Relaxed structures from a DFT study of these cases:
- a Ge dangling bond (backed by two Ge and one O) with added OH near the interface of GeO2 on Ge(001)
- a Ge dangling bond (backed by two Ge and one O) near the interface of GeO2 on Ge(001)

They can include metastable forms and reference structures, such as a clean host or a free molecule. Learned potentials proposed many of the starting structures, and made any amorphous part.

A periodic cell (Ge124H6O64), relaxed in r2SCAN:
194
Lattice="11.3532 0 0 0 11.3532 0 0.4811 -0.3806 28.5721" pbc="T T T"
H 4.32 9.318 0.052
O 10.738 10.191 0.089
O 4.983 4.923 0.154
O 5.783 0.508 0.553
O 3.18 2.851 0.84
O 8.64 8.261 0.787
H 11.14 5.406 0.987
Ge 7.182 1.326 1.31
Ge 1.994 7.457 1.271
Ge 1.984 1.673 1.449
Ge 9.823 9.461 1.417
Ge 4.283 4.064 1.537
Ge 10.18 4.359 1.547
Ge 3.846 9.186 1.483
Ge 7.48 7.153 1.633
Ge 3.047 11.193 2.717
Ge 8.602 11.197 2.671
Ge 0.19 2.764 2.774
Ge 5.916 2.789 2.825
Ge 2.926 5.661 2.754
Ge 0.206 8.373 2.752
Ge 5.742 8.378 2.84
Ge 8.745 5.622 3.025
Ge 10.074 1.28 4.103
Ge 4.489 1.271 4.171
Ge 1.553 4.217 4.216
Ge 1.537 9.895 4.183
Ge 7.188 9.868 4.189
Ge 7.264 4.18 4.308
Ge 4.401 6.934 4.27
Ge 10.213 7.03 4.325
Ge 3.028 2.746 5.551
Ge 8.715 2.715 5.611
Ge 2.983 8.447 5.599
Ge 8.677 8.472 5.598
Ge 0.117 11.276 5.61
Ge 0.207 5.582 5.733
Ge 5.816 5.563 5.706
Ge 5.859 11.275 5.675
Ge 1.574 1.357 6.988
Ge 7.265 7.043 7.029
Ge 4.408 9.848 7.043
Ge 7.291 1.338 7.071
Ge 4.403 4.132 7.079
Ge 10.1 4.147 7.067
Ge 1.619 7.036 7.09
Ge 10.07 9.872 7.065
Ge 2.984 -0.061 8.421
Ge 8.671 5.61 8.433
Ge 8.685 -0.065 8.511
Ge 5.857 2.748 8.479
Ge 0.187 2.751 8.468
Ge 3.021 5.598 8.5
Ge 0.157 8.444 8.467
Ge 5.843 8.443 8.465
Ge 4.402 1.338 9.865
Ge 10.128 1.352 9.915
Ge 1.582 4.18 9.903
Ge 7.265 4.215 9.868
Ge 4.451 7.023 9.912
Ge 10.085 7.012 9.874
Ge 1.586 9.879 9.863
Ge 7.244 9.865 9.906
Ge 0.194 -0.083 11.319
Ge 5.794 -0.069 11.299
Ge 3.021 2.768 11.309
Ge 8.716 2.84 11.275
Ge 5.857 5.592 11.33
Ge 11.499 5.599 11.301
Ge 8.678 8.435 11.299
Ge 3.013 8.477 11.286
Ge 7.225 1.442 12.598
Ge 1.622 1.337 12.736
Ge 1.575 7.046 12.666
Ge 7.274 7.018 12.736
Ge 10.117 9.842 12.713
Ge 4.416 4.191 12.759
Ge 10.116 4.207 12.787
Ge 4.391 9.886 12.769
Ge 8.646 0.024 13.929
Ge 2.972 5.66 14.11
Ge 5.824 8.43 14.123
Ge 2.992 -0.045 14.25
Ge 11.576 2.747 14.154
Ge 5.861 2.766 14.157
Ge 8.703 5.66 14.209
Ge 11.553 8.41 14.159
Ge 7.287 9.951 15.334
Ge 10.084 1.284 15.448
Ge 1.646 4.197 15.569
Ge 7.25 4.229 15.582
Ge 4.318 7.107 15.566
Ge 4.525 1.306 15.65
Ge 10.133 7.061 15.687
Ge 1.537 9.862 15.654
Ge 9.111 9.078 16.647
Ge 8.912 2.914 16.797
Ge 10.937 10.806 16.817
Ge 3.372 3.079 16.917
Ge 5.63 5.536 16.881
Ge 5.952 -0.209 16.954
Ge 11.324 5.305 16.99
Ge 2.908 8.449 17.117
O 10.113 4.08 17.349
O 4.508 4.309 17.534
H 6.824 0.639 17.876
O 1.937 7.235 17.998
O 6.376 6.489 18.191
O 8.241 9.102 18.216
O 8.457 2.156 18.34
O 2.591 2.441 18.381
Ge 4.558 9.732 18.397
O 11.094 0.031 18.502
O 0.458 5.531 18.745
O 10.384 7.552 18.928
H 0.651 4.719 19.284
O 3.779 11.062 19.284
Ge 0.76 7.407 19.37
O 6.705 3.921 19.533
O 1.168 9.162 19.506
Ge 9.087 8.498 19.627
O 5.346 8.744 19.653
Ge 8.185 2.999 19.837
Ge 6.277 7.272 19.759
Ge 11.383 10.399 19.93
Ge 2.638 2.944 20.045
O 1.011 3.56 20.349
O 9.584 3.938 20.308
O 3.759 4.263 20.256
O 7.867 7.579 20.455
O 9.856 9.76 20.562
Ge 5.447 4.426 20.673
Ge 3.908 0.192 20.945
O 5.61 6.143 20.937
O 0.775 0.061 21.118
O 7.93 1.865 21.128
O 0.971 6.973 21.085
O 2.985 1.66 21.15
O 5.565 0.59 21.345
Ge 10.916 3.557 21.375
O 3.43 10.225 21.962
Ge 6.467 1.888 22.083
O 5.768 3.494 22.112
O 10.664 2.129 22.312
O 11.009 4.86 22.492
O 5.626 8.396 22.538
Ge 11.584 0.677 22.65
Ge 11.714 6.442 22.63
Ge 4.407 9.495 23.207
O 10.372 7.333 23.39
O 10.556 10.857 23.403
O 7.626 6.326 23.613
O 1.588 0.982 23.69
O 6.879 1.59 23.734
O 3.399 3.092 23.674
Ge 6.065 7.134 23.705
O 1.692 6.267 23.753
O 4.619 6.113 23.909
H 3.922 3.78 24.103
O 3.22 8.628 24.151
O 5.048 10.806 24.17
O 7.987 10.428 24.432
Ge 9.174 6.621 24.486
Ge 3.137 6.92 24.494
Ge 6.592 0.114 24.61
Ge 2.163 2.333 24.63
Ge 9.582 -0.257 24.844
O 0.849 3.46 24.855
O 9.883 5.163 25.146
O 6.027 8.203 25.108
H 9.521 1.186 25.3
O 8.739 7.646 25.85
Ge 11.155 4.285 25.969
O 2.888 1.67 26.079
O 10.14 10.022 26.098
O 3.034 6.607 26.216
O 6.504 0.634 26.279
O 1.591 10.422 26.342
Ge 7.117 7.989 26.441
O 0.525 7.854 26.715
O 10.368 2.974 26.835
Ge 2.677 0.238 27.046
Ge 11.555 9.553 26.962
O 0.742 5.176 27.157
O 6.463 6.56 27.194
Ge 1.676 6.671 27.354
O 6.896 9.404 27.446
O 4.193 10.768 27.376
Ge 5.942 10.897 27.513
O 8.081 4.279 27.706
Ge 9.346 3.183 28.253
Ge 6.966 5.429 28.433
O 1.821 0.684 28.503
O 8.621 1.596 28.54

A periodic cell (Ge124H6O64), relaxed in r2SCAN:
194
Lattice="11.3532 0 0 0 11.3532 0 0.4811 -0.3806 28.5721" pbc="T T T"
H 4.298 9.346 0.053
O 10.738 10.191 0.091
O 4.983 4.91 0.155
O 5.784 0.528 0.534
O 3.171 2.853 0.843
O 8.633 8.263 0.788
H 11.135 5.421 0.989
Ge 7.181 1.335 1.306
Ge 1.996 7.46 1.271
Ge 9.819 9.462 1.417
Ge 1.977 1.674 1.453
Ge 4.277 4.062 1.541
Ge 10.176 4.371 1.545
Ge 3.839 9.196 1.487
Ge 7.473 7.155 1.631
Ge 0.202 8.374 2.75
Ge 3.039 11.198 2.726
Ge 8.597 11.201 2.668
Ge 0.182 2.772 2.771
Ge 5.91 2.79 2.827
Ge 2.923 5.665 2.755
Ge 5.736 8.384 2.838
Ge 8.737 5.628 3.026
Ge 10.064 1.288 4.101
Ge 4.481 1.276 4.176
Ge 1.545 4.224 4.215
Ge 1.526 9.899 4.185
Ge 7.18 9.875 4.187
Ge 7.255 4.187 4.308
Ge 4.394 6.942 4.27
Ge 10.205 7.037 4.325
Ge 0.105 -0.069 5.61
Ge 8.705 2.722 5.611
Ge 3.019 2.754 5.553
Ge 2.973 8.453 5.601
Ge 8.668 8.48 5.598
Ge 5.851 -0.073 5.677
Ge 0.198 5.589 5.732
Ge 5.807 5.571 5.707
Ge 1.561 1.366 6.989
Ge 7.254 7.053 7.03
Ge 4.396 9.855 7.044
Ge 7.28 1.347 7.071
Ge 4.392 4.141 7.081
Ge 10.088 4.157 7.066
Ge 1.607 7.043 7.092
Ge 10.058 9.882 7.067
Ge 2.973 -0.053 8.421
Ge 8.66 5.62 8.434
Ge 8.672 -0.054 8.514
Ge 0.172 2.761 8.468
Ge 5.847 2.756 8.481
Ge 3.008 5.606 8.502
Ge 0.145 8.454 8.469
Ge 5.83 8.452 8.467
Ge 4.391 1.345 9.866
Ge 10.111 1.368 9.917
Ge 1.567 4.188 9.904
Ge 7.251 4.227 9.869
Ge 4.435 7.032 9.915
Ge 10.07 7.024 9.876
Ge 1.574 9.89 9.865
Ge 7.228 9.877 9.907
Ge 5.779 -0.059 11.305
Ge 11.534 -0.065 11.315
Ge 3.007 2.774 11.308
Ge 8.697 2.853 11.283
Ge 5.84 5.601 11.332
Ge 11.486 5.612 11.3
Ge 8.659 8.447 11.3
Ge 2.999 8.487 11.29
Ge 7.197 1.461 12.61
Ge 1.613 1.344 12.74
Ge 7.251 7.03 12.738
Ge 1.559 7.057 12.669
Ge 10.098 9.866 12.701
Ge 4.397 4.198 12.758
Ge 10.101 4.226 12.788
Ge 4.376 9.895 12.778
Ge 8.632 0.046 13.927
Ge 11.571 2.768 14.148
Ge 2.96 5.668 14.111
Ge 5.804 8.439 14.137
Ge 11.53 8.437 14.141
Ge 5.821 2.775 14.176
Ge 8.681 5.677 14.208
Ge 2.975 -0.041 14.263
Ge 7.276 9.968 15.332
Ge 10.083 1.306 15.435
Ge 1.648 4.202 15.578
Ge 7.222 4.248 15.575
Ge 4.295 7.106 15.584
Ge 4.486 1.312 15.684
Ge 10.113 7.1 15.663
Ge 1.516 9.858 15.659
Ge 9.1 9.109 16.649
Ge 8.901 2.944 16.761
Ge 10.93 10.833 16.814
Ge 11.326 5.36 16.944
Ge 5.62 5.547 16.905
Ge 5.922 -0.224 16.955
Ge 3.337 3.082 16.977
Ge 2.849 8.411 17.138
O 10.029 4.202 17.278
O 4.534 4.28 17.531
H 6.772 0.609 17.914
O 1.856 7.185 18.008
O 6.335 6.503 18.233
O 8.226 9.139 18.217
O 8.493 2.173 18.311
Ge 4.524 9.701 18.391
O 11.112 0.075 18.49
O 2.526 2.521 18.455
O 0.376 5.478 18.751
O 10.312 7.522 18.998
H 10.975 5.027 19.189
O 3.801 11.072 19.263
Ge 0.698 7.406 19.388
O 1.12 9.164 19.468
O 6.887 4.019 19.582
Ge 9.059 8.559 19.645
O 5.295 8.737 19.676
Ge 8.324 3.02 19.819
Ge 6.263 7.291 19.803
Ge 11.388 10.444 19.92
Ge 2.722 2.992 20.126
O 9.832 3.854 20.195
O 3.917 4.258 20.213
O 7.84 7.662 20.49
O 9.85 9.829 20.549
O 1.243 3.642 20.748
Ge 5.574 4.429 20.702
Ge 4.018 0.194 20.919
O 5.686 6.144 21.011
O 0.791 0.111 21.1
O 8.063 1.901 21.122
O 0.928 7.01 21.104
O 3.146 1.67 21.167
O 5.702 0.552 21.277
Ge 11.025 3.56 21.47
O 3.499 10.236 21.929
Ge 6.58 1.853 22.048
O 5.86 3.448 22.113
O 10.679 2.141 22.397
O 10.856 4.938 22.497
O 5.656 8.39 22.534
Ge 11.62 0.684 22.661
Ge 11.687 6.461 22.653
Ge 4.434 9.489 23.191
O 10.616 10.836 23.405
O 10.389 7.38 23.456
O 7.644 6.321 23.63
O 1.643 0.99 23.676
O 6.975 1.536 23.699
O 3.438 3.12 23.71
O 1.697 6.25 23.734
Ge 6.08 7.123 23.698
O 4.627 6.108 23.9
O 3.223 8.623 24.108
O 5.081 10.802 24.15
H 3.943 3.812 24.155
O 8.025 10.381 24.42
Ge 9.183 6.63 24.517
Ge 3.14 6.918 24.472
Ge 6.637 0.08 24.589
Ge 2.184 2.348 24.628
Ge 9.614 -0.286 24.83
O 0.846 3.459 24.828
O 6.025 8.194 25.103
O 9.896 5.177 25.181
H 9.54 1.158 25.279
O 8.729 7.637 25.888
Ge 11.174 4.281 25.969
O 2.869 1.688 26.098
O 10.157 10.001 26.095
O 3.044 6.623 26.197
O 6.542 0.617 26.253
O 1.605 10.411 26.347
Ge 7.099 7.982 26.449
O 0.53 7.84 26.73
O 10.383 2.974 26.838
Ge 2.678 0.242 27.046
Ge 11.569 9.542 26.969
O 0.785 5.155 27.151
O 6.435 6.559 27.204
Ge 1.697 6.664 27.349
O 4.205 10.784 27.352
O 6.88 9.399 27.452
Ge 5.951 10.906 27.497
O 8.08 4.284 27.698
Ge 9.35 3.193 28.247
Ge 6.96 5.426 28.433
O 1.824 0.669 28.51
O 8.629 1.606 28.544

A periodic cell (Ge124H6O64), relaxed in r2SCAN:
194
Lattice="11.3532 0 0 0 11.3532 0 0.4811 -0.3806 28.5721" pbc="T T T"
O 5.017 4.811 0.11
H 4.344 9.282 0.057
O 5.787 0.569 0.577
O 3.159 2.822 0.822
O 8.577 8.225 0.788
H 11.147 5.423 1.023
Ge 7.209 1.366 1.305
Ge 2.03 7.431 1.279
Ge 9.761 9.469 1.312
Ge 1.965 1.645 1.436
Ge 4.28 4.02 1.514
Ge 10.182 4.353 1.527
Ge 3.859 9.164 1.483
Ge 7.452 7.107 1.657
Ge 8.6 11.186 2.644
Ge 2.943 5.631 2.743
Ge 0.194 8.39 2.654
Ge 3.049 11.174 2.702
Ge 0.178 2.743 2.754
Ge 5.915 2.781 2.831
Ge 5.732 8.351 2.854
Ge 8.742 5.589 3.024
Ge 10.067 1.257 4.086
Ge 1.521 9.874 4.147
Ge 4.487 1.249 4.157
Ge 1.551 4.192 4.189
Ge 7.185 9.855 4.167
Ge 7.258 4.163 4.315
Ge 4.395 6.902 4.274
Ge 10.217 7.04 4.265
Ge 3.019 2.721 5.532
Ge 8.707 2.684 5.599
Ge 2.96 8.417 5.578
Ge 8.676 8.454 5.567
Ge 0.11 11.25 5.587
Ge 5.811 5.54 5.711
Ge 0.202 5.576 5.683
Ge 5.852 11.249 5.657
Ge 1.566 1.329 6.966
Ge 10.101 4.133 7.029
Ge 7.269 7.024 7.009
Ge 4.4 9.816 7.015
Ge 10.066 9.842 7.044
Ge 7.285 1.304 7.057
Ge 4.393 4.098 7.067
Ge 1.607 6.998 7.072
Ge 2.976 -0.096 8.392
Ge 0.178 2.728 8.44
Ge 8.668 5.579 8.407
Ge 0.142 8.403 8.443
Ge 5.838 8.414 8.443
Ge 8.676 -0.104 8.495
Ge 5.846 2.707 8.461
Ge 3.01 5.562 8.485
Ge 4.39 1.295 9.844
Ge 7.261 4.176 9.834
Ge 1.588 9.825 9.822
Ge 10.122 1.319 9.886
Ge 1.572 4.14 9.892
Ge 4.449 6.986 9.888
Ge 10.069 6.977 9.859
Ge 7.236 9.827 9.897
Ge 8.694 2.792 11.247
Ge 0.197 -0.139 11.262
Ge 5.77 -0.117 11.282
Ge 3.014 2.719 11.296
Ge 5.855 5.548 11.297
Ge 11.487 5.567 11.282
Ge 3.011 8.435 11.264
Ge 8.659 8.389 11.299
Ge 7.187 1.401 12.573
Ge 1.576 7.008 12.646
Ge 1.627 1.243 12.697
Ge 4.418 4.155 12.73
Ge 10.092 4.166 12.745
Ge 7.243 6.964 12.736
Ge 10.13 9.807 12.676
Ge 4.379 9.835 12.771
Ge 8.627 -0.029 13.865
Ge 11.559 2.664 14.046
Ge 5.829 2.724 14.15
Ge 2.963 5.602 14.083
Ge 5.779 8.364 14.144
Ge 11.572 8.385 14.141
Ge 8.687 5.607 14.193
Ge 2.994 -0.104 14.274
Ge 7.316 9.87 15.285
Ge 10.059 1.249 15.356
Ge 1.632 4.072 15.449
Ge 7.239 4.163 15.568
Ge 4.265 7.023 15.622
Ge 10.179 6.987 15.622
Ge 4.505 1.276 15.68
Ge 1.549 9.796 15.718
Ge 9.152 8.983 16.582
Ge 10.888 10.787 16.73
Ge 8.924 2.869 16.77
Ge 6.053 -0.21 16.88
Ge 11.368 5.199 16.866
Ge 5.627 5.46 16.892
Ge 3.299 3.036 16.966
O 10.041 4.129 17.281
Ge 2.977 8.461 17.265
O 4.458 4.272 17.53
H 6.947 0.638 17.779
O 6.38 6.441 18.179
O 8.356 8.909 18.18
O 10.82 0.203 18.342
O 8.475 2.132 18.322
O 2.478 2.49 18.442
O 0.815 5.293 18.432
H 1.519 5.971 18.423
Ge 4.755 9.734 18.375
O 2.125 7.55 18.626
O 4.003 11.092 19.228
O 10.676 7.646 19.268
O 6.821 3.923 19.565
O 5.512 8.738 19.643
Ge 9.177 8.492 19.664
Ge 8.308 3.001 19.822
Ge 6.377 7.221 19.752
Ge 0.938 8.101 19.827
O 1.114 9.837 19.767
Ge 11.061 10.877 19.926
Ge 2.641 2.959 20.122
O 9.746 3.927 20.126
O 3.919 4.139 20.264
O 7.982 7.498 20.441
O 9.685 9.939 20.518
Ge 5.567 4.396 20.717
O 1.265 3.732 20.823
Ge 4.024 0.204 20.899
O 5.687 6.125 20.946
O 11.441 0.844 20.965
O 2.925 1.529 21.081
O 8.087 1.893 21.152
O 5.657 0.658 21.332
Ge 10.979 3.904 21.359
O 1.211 7.622 21.481
O 3.54 10.191 21.86
Ge 6.617 1.889 22.105
O 10.827 5.472 22.069
O 5.929 3.502 22.178
O 5.703 8.394 22.581
Ge 11.197 1.151 22.673
O 10.608 2.791 22.66
Ge 0.397 6.748 22.776
O 10.062 -0.014 23.25
Ge 4.436 9.481 23.169
O 3.434 2.843 23.609
O 10.435 7.583 23.628
O 1.274 1.015 23.675
O 7.016 1.504 23.742
O 7.704 6.406 23.717
Ge 6.114 7.158 23.78
O 1.689 6.26 23.858
H 3.937 3.565 24.005
O 4.663 6.129 23.955
O 3.229 8.62 24.095
O 5.028 10.816 24.135
Ge 3.173 6.93 24.531
Ge 6.566 0.083 24.643
Ge 2.115 2.251 24.58
Ge 9.237 6.729 24.614
O 7.925 10.332 24.628
Ge 9.52 -0.288 24.897
O 1.026 3.577 24.89
O 10.055 5.254 25.094
O 6.02 8.221 25.186
O 10.469 9.774 25.567
H 9.491 0.965 25.746
O 2.81 1.518 26.009
Ge 11.245 4.316 25.974
O 8.73 7.619 26.048
O 6.413 0.668 26.286
O 3.073 6.691 26.264
Ge 7.086 8.008 26.539
O 1.697 10.194 26.465
O 10.385 3.006 26.777
O 0.454 7.732 26.908
Ge 11.528 9.45 26.888
Ge 2.653 0.157 27.071
O 0.84 5.11 27.224
O 6.38 6.606 27.299
Ge 1.732 6.627 27.419
O 6.903 9.453 27.51
O 4.189 10.77 27.473
O 8.129 4.359 27.644
Ge 5.93 10.934 27.554
Ge 9.363 3.226 28.2
Ge 6.953 5.405 28.442
O 10.818 9.92 28.423
O 1.772 0.657 28.499
O 8.603 1.655 28.508

A periodic cell (Ge124H6O64), relaxed in HSE06:
194
Lattice="11.3532 0 0 0 11.3532 0 0.4811 -0.3806 28.5721" pbc="T T T"
O 8.162 1.998 0.016
H 4.286 9.358 0.07
O 10.656 10.245 0.086
O 4.989 4.912 0.184
O 5.807 0.518 0.536
O 8.62 8.274 0.826
O 3.164 2.856 0.878
H 11.153 5.431 1.013
Ge 7.181 1.332 1.324
Ge 2.001 7.451 1.284
Ge 9.805 9.476 1.427
Ge 1.976 1.674 1.474
Ge 3.836 9.196 1.507
Ge 4.274 4.062 1.557
Ge 10.184 4.379 1.554
Ge 7.469 7.154 1.649
Ge 0.199 8.379 2.744
Ge 3.035 11.198 2.747
Ge 8.592 11.203 2.692
Ge 0.178 2.771 2.783
Ge 5.905 2.784 2.84
Ge 2.924 5.665 2.77
Ge 5.732 8.381 2.855
Ge 8.736 5.625 3.037
Ge 10.062 1.289 4.113
Ge 4.478 1.275 4.19
Ge 1.542 4.224 4.223
Ge 1.52 9.895 4.192
Ge 7.174 9.874 4.202
Ge 7.253 4.184 4.316
Ge 4.39 6.941 4.284
Ge 10.205 7.043 4.326
Ge 0.102 -0.072 5.617
Ge 8.704 2.722 5.618
Ge 3.016 2.755 5.559
Ge 2.967 8.453 5.606
Ge 8.667 8.481 5.602
Ge 5.847 -0.074 5.689
Ge 0.196 5.594 5.735
Ge 5.806 5.569 5.713
Ge 1.559 1.365 6.991
Ge 7.253 7.052 7.03
Ge 4.391 9.853 7.049
Ge 7.279 1.347 7.077
Ge 4.39 4.14 7.085
Ge 10.086 4.16 7.067
Ge 1.605 7.044 7.097
Ge 10.054 9.881 7.072
Ge 2.969 -0.052 8.422
Ge 8.658 5.622 8.434
Ge 8.67 -0.055 8.517
Ge 0.17 2.761 8.466
Ge 5.844 2.756 8.483
Ge 3.006 5.606 8.502
Ge 5.828 8.45 8.465
Ge 11.495 8.454 8.47
Ge 4.388 1.345 9.865
Ge 10.11 1.369 9.915
Ge 1.565 4.187 9.902
Ge 7.25 4.227 9.866
Ge 4.434 7.032 9.912
Ge 10.068 7.024 9.875
Ge 1.571 9.89 9.863
Ge 7.225 9.875 9.905
Ge 5.776 -0.062 11.299
Ge 11.532 -0.065 11.311
Ge 3.004 2.774 11.305
Ge 8.697 2.854 11.277
Ge 5.838 5.599 11.327
Ge 11.484 5.61 11.295
Ge 8.656 8.447 11.297
Ge 2.998 8.487 11.283
Ge 7.197 1.46 12.596
Ge 1.61 1.343 12.735
Ge 7.248 7.029 12.731
Ge 1.558 7.056 12.66
Ge 10.097 9.866 12.696
Ge 4.396 4.198 12.752
Ge 10.101 4.226 12.783
Ge 4.373 9.894 12.77
Ge 8.631 0.048 13.916
Ge 11.569 2.768 14.142
Ge 2.959 5.669 14.102
Ge 5.799 8.436 14.125
Ge 11.532 8.436 14.129
Ge 5.822 2.77 14.159
Ge 8.681 5.676 14.197
Ge 2.974 -0.043 14.252
Ge 7.273 9.967 15.312
Ge 10.078 1.308 15.426
Ge 1.646 4.203 15.568
Ge 7.222 4.241 15.556
Ge 4.293 7.107 15.575
Ge 10.114 7.1 15.645
Ge 1.516 9.856 15.645
Ge 4.487 1.31 15.665
Ge 9.103 9.111 16.624
Ge 8.9 2.946 16.757
Ge 10.93 10.832 16.794
Ge 5.925 -0.223 16.939
Ge 11.321 5.363 16.928
Ge 5.621 5.539 16.88
Ge 3.34 3.077 16.955
Ge 2.849 8.416 17.131
O 10.027 4.207 17.246
O 4.532 4.277 17.494
H 6.782 0.616 17.887
O 1.856 7.205 18.009
O 6.35 6.476 18.204
O 8.234 9.141 18.188
O 8.489 2.192 18.308
O 2.55 2.504 18.432
Ge 4.532 9.704 18.378
O 11.114 0.058 18.469
O 0.359 5.498 18.725
O 10.324 7.556 18.962
H 10.97 5.038 19.165
O 3.84 11.064 19.273
Ge 0.696 7.425 19.376
O 1.118 9.172 19.484
O 6.889 4.016 19.592
Ge 9.056 8.563 19.614
O 5.31 8.711 19.626
Ge 8.325 3.027 19.818
Ge 6.272 7.271 19.763
Ge 11.38 10.448 19.909
Ge 2.723 2.974 20.1
O 9.825 3.866 20.193
O 3.929 4.221 20.195
O 7.847 7.646 20.442
O 9.838 9.832 20.515
O 1.233 3.619 20.688
Ge 5.572 4.426 20.694
Ge 4.036 0.196 20.922
O 5.673 6.142 20.968
O 0.767 0.111 21.094
O 3.133 1.654 21.141
O 8.063 1.919 21.124
O 0.895 7.008 21.085
O 5.704 0.587 21.288
Ge 11.035 3.567 21.444
O 3.536 10.242 21.937
Ge 6.59 1.874 22.057
O 5.866 3.461 22.109
O 10.696 2.156 22.374
O 10.899 4.928 22.487
Ge 11.609 0.693 22.649
Ge 11.683 6.469 22.642
O 5.66 8.378 22.553
Ge 4.454 9.49 23.202
O 10.372 7.357 23.446
O 10.593 10.86 23.385
O 7.635 6.311 23.644
O 1.611 0.997 23.686
O 6.973 1.553 23.706
O 3.442 3.094 23.741
O 1.7 6.296 23.709
Ge 6.075 7.112 23.712
O 4.617 6.115 23.912
O 3.248 8.631 24.122
H 3.938 3.791 24.18
O 5.112 10.794 24.152
O 8.03 10.411 24.431
Ge 9.176 6.617 24.517
Ge 3.137 6.929 24.475
Ge 6.646 0.102 24.6
Ge 2.176 2.334 24.646
Ge 9.629 -0.293 24.832
O 0.868 3.467 24.867
O 6.026 8.173 25.114
O 9.916 5.183 25.182
H 9.579 1.141 25.32
O 8.713 7.618 25.884
Ge 11.174 4.28 25.985
O 10.195 9.957 26.045
O 2.846 1.663 26.11
O 3.016 6.63 26.194
O 6.539 0.618 26.264
O 1.613 10.389 26.396
Ge 7.096 7.974 26.457
O 10.372 2.985 26.85
O 0.528 7.84 26.831
Ge 11.562 9.542 26.996
Ge 2.681 0.23 27.07
O 0.778 5.158 27.166
O 6.443 6.562 27.23
Ge 1.702 6.651 27.375
O 6.87 9.397 27.44
O 4.216 10.794 27.365
Ge 5.957 10.906 27.505
O 8.078 4.282 27.734
Ge 9.352 3.196 28.262
Ge 6.957 5.425 28.45
O 1.842 0.66 28.534
